Computed values

h-TiAl2, vanadium-for-Al substitution (site 1 of 3), substitution level 1/24 | r²SCAN | mean density of states in a window of roughly ±0.4 eV centred on EF 0.496 states/eV per atom | spin polarization ratio near the Fermi energy -3.38 % | max. atomic spin moment ms 1.200 Bohr magnetons
HfZr6N7 in I4/mmm, O substituting for N (site 2 of 4), 14.3% O | r2SCAN+SOC | mean density of states in a window of roughly ±0.4 eV centred on EF 0.339 states/eV per atom
VPd3 in Pm-3m | SOGGA | mean density of states in a window of roughly ±0.4 eV centred on EF 0.993 states/eV per atom | spin polarization ratio near the Fermi energy 73.93 % | max. atomic spin moment ms 1.222 Bohr magnetons
trigonal Hf2ZrNbS8 in #156 | r2SCAN+D3(BJ)-ATM | mean density of states in a window of roughly ±0.4 eV centred on EF 0.207 states/eV per atom
hexagonal Co6BGe2 in #189, point defect Co_Ge^{0}, 27-atom host supercell | GGA-PBEsol | mean density of states in a window of roughly ±0.4 eV centred on EF 1.166 states/eV per atom | spin polarization ratio near the Fermi energy -49.06 % | net μ_spin per cell 18.83 Bohr magnetons | max. atomic spin moment ms 1.508 Bohr magnetons
trigonal Ag2RhBr6 in #162, point defect V_Br^{0}, 27-atom host supercell | HSE12s | mean density of states in a window of roughly ±0.4 eV centred on EF 0.595 states/eV per atom
orthorhombic IrCo3Si2 in #26, point defect Si_Co^{0} (next to 4 Co, 4 Ir and 5 Si), 24-atom host supercell | r2SCAN+rVV10 | mean density of states in a window of roughly ±0.4 eV centred on EF 0.445 states/eV per atom | spin polarization ratio near the Fermi energy -20.22 % | net μ_spin per cell 7.218 Bohr magnetons | max. atomic spin moment ms 1.591 Bohr magnetons
trigonal V6Ge2P in #157 | GGA-PBEsol | mean density of states in a window of roughly ±0.4 eV centred on EF 0.873 states/eV per atom
tetragonal W2IrCo in #123, point defect Co_Ir^{0}, 32-atom host supercell | HSE | mean density of states in a window of roughly ±0.4 eV centred on EF 0.379 states/eV per atom
Au3InSbBi in P21/m, neutral Bi vacancy, 24-atom cell | GGA-PBEsol | mean density of states in a window of roughly ±0.4 eV centred on EF 0.410 states/eV per atom
monoclinic Ag2Zn3Al2 in #12, point defect Ga_Al, substitution level 1/8 | HISS | mean density of states in a window of roughly ±0.4 eV centred on EF 0.253 states/eV per atom
tetragonal Ca2PdZn4Si3 in #115 | GGA-PBEsol | mean density of states in a window of roughly ±0.4 eV centred on EF 0.316 states/eV per atom
hexagonal CoNiAs in #189, point defect Ni_As^{0} (next to 3 Co and 6 Ni), 27-atom host supercell | HISS | mean density of states in a window of roughly ±0.4 eV centred on EF 0.186 states/eV per atom | spin polarization ratio near the Fermi energy 19.17 % | net μ_spin per cell 9.866 Bohr magnetons | max. atomic spin moment ms 2.377 Bohr magnetons
Zr5Ge4 in P63/mcm, Ti substituting for Zr (7-fold site), 1 in 20 | HSE | mean density of states in a window of roughly ±0.4 eV centred on EF 0.398 states/eV per atom
tetragonal Hf2Si in #140, point defect Pt_Hf, substitution level 1/16 | OFR2 | mean density of states in a window of roughly ±0.4 eV centred on EF 0.553 states/eV per atom
rhombohedral Mg2RuGa3 in #166, point defect Ga_Ru^{0}, 24-atom host supercell | DFT-LDA | mean density of states in a window of roughly ±0.4 eV centred on EF 0.349 states/eV per atom